compound	space group	system	method	electron affinity [eV]	lab value
alpha-cristobalite SiO2	-	(001)-oriented surface, t_film = 12.4 Å	DFT (PBEsol)	4.41	SiO2 (phase not stated): electron affinity 0.9 eV
R8 Si	#148	(11-20)-oriented surface, d_slab = 11.7 Å, hydrogen termination	HSE06 hybrid DFT	3.68	-